Computed values

NiLa2O3F2 (space group Cccm)
functional: r2SCAN+U
⟨V_Bader⟩(La): 17.9 Å3
⟨V_Bader⟩(Ni): 8.8 Å3
⟨V_Bader⟩(O): 12.1 Å3
⟨V_Bader⟩(F): 12.8 Å3